{"formula": "cubic gallium(III) arsenide", "sg": "F-43m", "case": "substitutional S on the As site at the Ga-core 30° Shockley partial, Burgers vector 1/6⟨112⟩, line along ⟨110⟩, glide plane (111), core structure: glide set, with its core atoms paired along the line, one defect per 16.0 Å of line", "xc": "r2SCAN", "distance from S to its nearest atom (in the bulk, charge +1) [Å]": 2.49, "Löwdin charge of S (in the bulk, charge +1) [e]": -0.10}